According to DFT-PBEsol, RbTl2Bi in Fm-3m (on the lattice of KTl2Bi) has a lowest zone-centre optic mode frequency (negative when imaginary) of 61.92 cm⁻¹.
According to DFT-PBE, hexagonal GaN ((0001) in-plane biaxial strain of +2.4%) has a lowest zone-centre optic mode frequency (negative when imaginary) of 137.3 cm⁻¹.
According to PET-MAD-S 1.6+D3(BJ) (machine-learned potential), HfSiC2 in P63mc has a lowest zone-centre optic mode frequency (negative when imaginary) of 63.03 cm⁻¹.
According to PET-OMAD-S (machine-learned potential), an ultrathin sheet of niobium tungsten telluride NbWTe4 (strained +1.5% along both in-plane axes) has a lowest zone-centre optic mode frequency (negative when imaginary) of 68.13 cm⁻¹.
According to DFT-PBE, tetragonal ordered CsBr0.5I0.5 in P4/mmm ((001) in-plane biaxial strain of -1.5%) has a lowest zone-centre optic mode frequency (negative when imaginary) of 32.55 cm⁻¹ and a direction-averaged optical dielectric constant of 3.137.
At the DFT-PBEsol level, hexagonal ordered CaS0.5Se0.5 in P-6m2 shows a lowest zone-centre optic mode frequency (negative when imaginary) of 99.91 cm⁻¹.
According to optB88-vdW, rutile-type O2Ru (under uniaxial strain of -1% in the [001] direction) has a lowest zone-centre optic mode frequency (negative when imaginary) of 159.9 cm⁻¹.
According to PET-OMat-S (machine-learned potential), orthorhombic intermetallic Ti2ZnSn in Pmmm (6 GPa) has a lowest zone-centre optic mode frequency (negative when imaginary) of 116.3 cm⁻¹.
At the PET-OMat-S (machine-learned potential) level, FeCo6Pt in P4/mmm shows a lowest zone-centre optic mode frequency (negative when imaginary) of 117.7 cm⁻¹.
According to r²SCAN+rVV10, hexagonal BSb in P-6m2 has a lowest zone-centre optic mode frequency (negative when imaginary) of -129.7 cm⁻¹.
At the SevenNet-l3i5 (machine-learned potential) level, monoclinic Ge2NbSi6W3 in C2/m shows a lowest zone-centre optic mode frequency (negative when imaginary) of 78.43 cm⁻¹.
According to SevenNet-l3i5 (machine-learned potential), orthorhombic barium strontium zirconium oxide Ba2SrZr3O9 in Pmm2 has a lowest zone-centre optic mode frequency (negative when imaginary) of 49.38 cm⁻¹.
At the DFT-r2SCAN level, orthorhombic intermetallic TaMo in Cmmm shows a lowest zone-centre optic mode frequency (negative when imaginary) of 176.9 cm⁻¹.
At the DFT-PBEsol level, orthorhombic thorium oxide ThO2 in Pnma shows a lowest zone-centre optic mode frequency (negative when imaginary) of 60.12 cm⁻¹, a direction-averaged optical dielectric constant of 5.499 and a long-wavelength index of refraction (isotropic average) of 2.345. Experiment gives ThO2 (Fm-3m) an electronic permittivity of 4.3 (square of refractive index above lattice frequencies). Experiment gives ThO2 (thorianite, fluorite type, Fm-3m) a refractive index of 2.2 (at 589 nm, natural mineral, index varies).
According to DFT (LDA), fluorite-type CoSi2 (under uniaxial strain of +2.4% in the [111] direction) has a lowest zone-centre optic mode frequency (negative when imaginary) of 325.2 cm⁻¹.
At the MACE-MPA-0 (machine-learned potential) level, an ultrathin sheet of BiSbSe3 (strained +1% along both in-plane axes) shows a lowest zone-centre optic mode frequency (negative when imaginary) of 43.96 cm⁻¹.